DFT results

According to HSE, FrAgCu₂S₂ [C2/m, No. 12] (ordering with C2/m symmetry, 33% of pairs unlike) (remark: doubtful: it includes the strain energy of another functional's geometry) has an E − E(C2/m order, 67% unlike pairs) of 5.127 meV/atom.
According to GGA-PBEsol, Hf4Fe4Cu2Rh2AlIn3 [Fmm2] (+1% biaxial strain in the (001) plane, other dimensions held) (remark: doubtful) has a magnetic moment per atom of 0.06 Bohr magnetons per atom.
At the DFT-LDA level, ZrSi₄C₃Ge₂ [Imm2, No. 44] shows an atomic volume of 14.5 Å³ per atom.
At the GGA-PBEsol level, Cu₂Cr₃SbS₈ [R-3m, No. 166] shows a speed of sound (shear waves, polycrystal) of 3.063 km s⁻¹ and a θD^el of 394.4 K.